First-principles data

A neutral oxygen vacancy defect (VO) (site 1 of 5) in Cd5B3O9F in Cm (36-atom cell, chemical potentials of the pure elements) was studied in hybrid DFT (HSE06) (remark: doubtful: it includes the strain energy of another functional's geometry), where its E_form equals 4.59 eV. Na2NiSnO4 in P2/m was studied in AK13, where its largest local spin magnetic moment μ_spin equals 1.643 Bohr magnetons. Selenium-site antimony (SbSe) (site 2 of 2) in a sheet of ordered MoS1.25Se0.5Te0.25 (1/8 substitution) was studied in HLE17, where its M_tot per cell equals 1 Bohr magnetons and its largest local spin magnetic moment μ_spin equals 0.369 Bohr magnetons. Within optB88-vdW, tellurium-site iodine (I_Te) in VPt2Se4Te2 in C2/m (1/6 substitution) (remark: doubtful: it includes the strain energy of another functional's geometry) is found to have an energy of substitution of -0.65 eV.